With MACE-MPA-0 (machine-learned potential), we obtain for AgNb3O8 (C2/c) a formation energy of -2.4 eV per atom.
Calculations on tetragonal AgCuAl2S4 (I-42m) with PBEsol yield an elastic constant C33 of 104.8 GPa, an elastic constant C44 of 35.10 GPa, a Poisson's ratio (Hill average) of 0.354, a longitudinal speed of sound in a polycrystal of 5.616 km/s, a transverse speed of sound in a polycrystal of 2.667 km/s and an elastic Debye temperature of 333.1 K.
Calculations on RuPtRhAl3 (Amm2) with r2SCAN yield a volume of 14 Å³ per atom.
Calculations on hexagonal Lu3Y2GaN6 (P-6m2) with HSE06 (remark: doubtful) yield an electron effective mass of 0.35 electron masses.
With AM05, we obtain for Ti2N2Se (P-3m1) (on the lattice of Hf2N2Se) a density of states within about 0.2 eV of the Fermi level of 0.252 states/eV per atom.
Calculations on trigonal Rh2Ga2Ge (P-3m1) (on the lattice of Co2Ga2Ge) with HSE06 yield a lowest optical phonon at the zone centre (negative if imaginary) of 159.0 cm⁻¹.
Calculations on HgSnZn2Te4 (I-4) with PBEsol (remark: doubtful: the cell is unstable against strain in DFT) yield an elastic constant C11 of 50.23 GPa, an elastic constant C12 of 38.46 GPa, an elastic constant C13 of 35.14 GPa, an elastic constant C33 of 44.30 GPa and an elastic constant C44 of -13.45 GPa.
Calculations on monoclinic HfTiTe4 (P2/m) (at 4.5 GPa) with HSE06+D3(BJ) yield a calculated band gap of 0.0 eV.